{"formula": "freestanding MoS2 monolayer with adsorbed Cl2", "case": "coverage 0.72 per nm², intact", "xc": "r2SCAN+rVV10", "shortest nonbonded distance from adsorbate Cl to surface S [Å]": 2.79, "largest change in Cl-Cl bond length on adsorption [Å]": 0.044}